DFT results

Bi2(SeO4)(TeO3)2 in C2/c, no. 15 was studied in DFT-r2SCAN, where its bulk modulus B equals 36 GPa.

Within r²SCAN+rVV10, wurtzite indium monoarsenide in P63mc, no. 186 is found to have a lowest formation energy of an AB + BA antisite defect pair of 2.81 eV.